DFT results

crystal & space group & method & electron MFP at 300 K [nm] \\
\hline
Ti2GaC MAX phase & - & phonons alone in PBEsol, at 300 K & 12.5 \\
YMgSn & I4/mmm & phonons alone in PBEsol, at 300 K & 11.8 \\
antiperovskite Tb3InN & - & phonons alone in PBEsol, at 300 K & 10.3 \\
LaBi & Fm-3m & phonons alone in PBEsol, at 300 K & 27.0 \\
Pd3In & Pmma & phonons alone in PBEsol, at 300 K & 18.8 \\
PbNbS2 & P63/mmc & phonons alone in PBEsol, at 300 K & 17.0 \\
LaNiC2 & Amm2 & phonons alone in PBEsol, at 300 K & 2.5 \\
NbN & P-62m & phonons alone in PBEsol, at 300 K & 22.9 \\